Calculated properties

When ScTiMn4 [F-43m] is calculated with hybrid DFT (HSE06) (remark: doubtful), the D(E) averaged from about 0.2 eV below to about 0.2 eV above EF is 0.234 states/eV per atom, the spin polarization P close to the Fermi level is -2.18 % and the maximum local spin moment is 1.727 μB.